Computed values

compound, space group, case, functional, remark, result
Ga₃Mg₂Pd₂, -, "(001)-oriented slab, thickness ≈ 12 Å, indices referred to the ordered cell, Al substituted for the outermost Ga", DFT-r2SCAN, -, work function 3.86 eV
Cr2Pd3Pt3, Fmmm, -, DFT (LDA), -, bulk modulus 257 GPa
Ge₃Mg₄SnSr₂, C222, "Ba-on-Sr substitution, 1 of 6 replaced", HISS, doubtful, density of states within about 0.4 eV of the Fermi level 0.138 states/eV per atom
HfTi3Zn8, P3m1, "neutral Ti vacancy (next to 3 Hf, 1 Ti and 12 Zn), 36-atom cell", AM05, -, density of states within about 0.4 eV of the Fermi level 0.833 states/eV per atom; spin polarisation near the Fermi level -4.86 %; net spin moment of the cell 8.142 μB; largest spin moment on one atom 0.949 μB
In₂LaMgPd₄, R3̄m, "(112̄0)-oriented surface, 6.8 Å thick", PET-OMAD-S (machine-learned potential), -, surface energy 1.05 J/m2
CdHg₄Te₈Zn₃, Cm, -, PET-OMAD-S (machine-learned potential), -, energy of formation -0.25 eV/atom
tribarium tungstate, C2/m, "H-on-O substitution (3-fold site), 1 of 24 replaced", r2SCAN+D3(BJ)-ATM, -, calculated widest gap near the Fermi level 3.192 eV; calculated gap between filled and empty levels 0.000 eV
FeIr₄P₃Y₂, C222, "Ru-on-Ir substitution (site 2 of 3), 1 of 12 replaced", DFT-PBEsol, -, density of states within about 0.4 eV of the Fermi level 0.385 states/eV per atom; spin polarisation near the Fermi level 6.44 %; net spin moment of the cell 6.644 μB; largest spin moment on one atom 2.203 μB